Simulation summary

Formula, Symmetry, Theory, Volume per atom [Å³/atom]
palladium iridium silicide (PdIr2Si2), C2/m, SevenNet-l3i5 (machine-learned potential), 15.1